{"compound": "rhombohedral AlCFe₃", "space_group": "R3̄m", "method": "r2SCAN meta-GGA", "remark": "not an altermagnet", "degree of spin polarisation of a current flowing in the best direction [%]": 0.00, "maximum altermagnetic spin splitting [eV]": 0.00, "average altermagnetic (AM) splitting of opposite-spin bands [eV]": 0.000}